{"formula": "CaZr3O", "sg": "Cmcm", "xc": "r²SCAN", "net moment [μB per atom]": 0.00}
{"formula": "zinc-blende CdSe", "sg": "F-43m", "case": "(001) surface", "xc": "r²SCAN", "remark": "may be polar", "surface energy [J/m²]": 1.52}
{"formula": "CaV3O8", "sg": "P2_1/m", "xc": "r2SCAN+U", "shear modulus [GPa]": 46, "Young's modulus [GPa]": 110}
{"formula": "LaNi2Si(131) surface", "sg": "Cmcm", "xc": "r²SCAN", "remark": "on (131), next to La and Ni", "energy of H2O's fragments side by side in r2SCAN [eV]": -2.54}
{"formula": "Cs2RbYF6", "sg": "Fm-3m", "xc": "an estimate of Ce³⁺'s light (r2SCAN+U ΔSCF and a learned potential's force constants)", "estimated Stokes shift of Ce³⁺ [eV]": 0.39, "estimated width of each of Ce³⁺'s two emission bands at 300 K [meV]": 247}
{"formula": "Hg2Cd3SeS4", "sg": "I-4m2", "xc": "HSE", "calculated least direct gap [eV]": 1.01}
{"formula": "Th3Pd2Ge4", "sg": "C2/m", "case": "neutral vacant Th site (Va_Th), Th-rich", "xc": "r²SCAN", "defect formation energy [eV]": 3.87}
{"formula": "LaTa2N4(130) surface", "sg": "Cmcm", "xc": "r²SCAN", "surface energy [J/m²]": 1.05}
{"formula": "alpha-gallium germanium telluride", "xc": "vdW-DF-cx", "net moment [μB per atom]": 0.00}
{"formula": "BiZn24V15O64", "sg": "Cm", "xc": "HSE", "calculated band gap [eV]": 2.93}
{"formula": "NaNbO2", "sg": "P6_3/mmc", "case": "start: r²SCAN", "xc": "G₀W₀@r2SCAN", "least direct gap by G0W0 from r2SCAN [eV]": 2.50, "excess of the least direct gap over the band gap by G0W0 from r2SCAN [eV]": 0.15}
{"formula": "zinc antimonate", "sg": "P4_2/mnm", "xc": "r²SCAN", "density [g/cm³]": 6.60, "cohesive energy [eV/atom]": 4.23, "experiment": "density = 6.75 g/cm³ (tetragonal, C4 type)"}